Simulation summary

With r2SCAN, we obtain for a Ni atom occupying a Cr lattice site in trigonal CrTiWN3 (P3m1, no. 156) (1 in every 4 substituted) a DOS within ~0.4 eV of E_F of 0.348 states/eV per atom, a near-E_F spin polarization of 23.53 %, a total magnetization of the cell of 6.684 Bohr magnetons and a largest local magnetic moment (spin contribution) of 2.382 Bohr magnetons.
Calculations on a neutral La monovacancy in tetragonal La2Zn3GaGe4 (P-4m2, no. 115) (30 atoms per supercell) with r2SCAN yield a DOS within ~0.4 eV of E_F of 0.272 states/eV per atom.